B atom adsorbed on the Mo(110) surface; rev-vdW-DF2; shortest bond from adsorbate B to surface Mo: 2.09 Å